First-principles data

the dissociation of adsorbed HCOOH into adsorbed CHOH and O on C2H5-precovered Ru(10-15) (5.9 C2H5 per nm²) (slab cell with a surface area of 1.35 nm²) was studied in harmonic transition-state theory on r2SCAN+rVV10//rev-vdW-DF2 (remark: the same calculation in rev-vdW-DF2 missed its lab check on clean surfaces' barriers; the layer has a lower arrangement that the search missed; the layer rearranges into a higher form than its reference, and a lower one may exist; the search may have missed a lower arrangement of the layer), where its log10 of the unblocked reaction probability per gas-surface encounter at 300 °C (no blocking by the layer) equals -7.5. Within harmonic transition-state theory on RPBE//rev-vdW-DF2, the reaction Mo(CH2CHCH2)Cp(CO)2* → Mo(CH2CHCH2)Cp(CO)* + CO* on Mo(110) precovered with 11.4 O per nm² (slab cell with a surface area of 1.75 nm²) (remark: the layer has a lower arrangement that the search missed; the layer rearranges into a higher form than its reference, and a lower one may exist; only an estimate, as no saddle converged; may be too fast, as any rise to the separated fragments isn't counted) is found to have a log10 of the unblocked reaction probability per gas-surface encounter at 300 °C (no blocking by the layer) of -38.7.